BaAl₂Te₄ (P4/nbm); PBEsol; energy of formation: -0.86 eV/atom
NbPd (Pmma); LDA; energy of formation: -0.30 eV/atom
Ti₃Zn₂Si (P4/mmm); r²SCAN+SOC; energy of formation: -0.34 eV/atom
CaIrSn (P4/nmm); HSE06; energy of formation: -0.62 eV/atom
IrCuAl₂ (Fm3̄m); MS1; energy of formation: -0.65 eV/atom
Au₃AsSe₄ (P4̄3m); SCAN; energy of formation: 0.12 eV/atom
AgTl₃As₂Se₂ (P4̄m2); PBEsol; energy of formation: 0.01 eV/atom
Sn₃S₂Se (Immm); WC (remark: doubtful: it includes the strain energy of another functional's geometry); energy of formation: -0.45 eV/atom
Nb₃Ga₂ (P4/mbm); AM05 (remark: doubtful: it includes the strain energy of another functional's geometry); energy of formation: -0.42 eV/atom
AlNbO4 (I-4m2); HSE06; energy of formation: -2.92 eV/atom
Ge₂Te₃ (P3̄1m); LDA; energy of formation: -0.02 eV/atom
CdGaBiTe₂Se₂ (C2); PBEsol; energy of formation: -0.22 eV/atom
Cu₂Si (Immm); PBEsol; energy of formation: -0.05 eV/atom
BaMnSO (P2₁/m); PBEsol; energy of formation: -1.83 eV/atom
Rh2Ga2Ge (P-3m1); AM05; energy of formation: -0.52 eV/atom
Ta₂NbIr (Ama2); r2SCAN; energy of formation: -0.52 eV/atom
Ba₂AuP (R3m); MACE-MPA-0 (machine-learned potential); energy of formation: -0.86 eV/atom
Zr₆Si₂Al (P6̄2m); PET-OMAD-S (machine-learned potential); energy of formation: -0.57 eV/atom
SrCaMgAsBi (Cmc2₁); r2SCAN; energy of formation: -1.12 eV/atom
HgZnSSe (Pmm2); LDA; energy of formation: -0.47 eV/atom
Ca₂AgIn (P4/mmm); PBEsol; energy of formation: -0.38 eV/atom
Ag₂RhCu (P4mm); WC; energy of formation: 0.14 eV/atom
Rb2Sc2F4BrCl3 (I4mm); PBEsol; energy of formation: -2.91 eV/atom
CdPbTe₂ (R3m); r²SCAN+rVV10; energy of formation: -0.35 eV/atom
SrCaPtCu (F4̄3m); BLYP; energy of formation: -0.67 eV/atom
In₃NP₂ (C222); HSE06; energy of formation: -0.08 eV/atom
CoPdGe2Si2 (R-3m); r2SCAN; energy of formation: -0.19 eV/atom
BaMgGa (P4/nmm); LAK; energy of formation: -0.33 eV/atom
InAlSn2 (P4/mmm); RPA@r²SCAN; energy of formation: 0.12 eV/atom
AgAuZnSiSe₄ (I4̄); PBEsol; energy of formation: -0.26 eV/atom
AgInAt₄ (I4̄); PBEsol; energy of formation: -0.44 eV/atom
AgNbSe₃ (Cmcm); r2SCAN; energy of formation: -0.64 eV/atom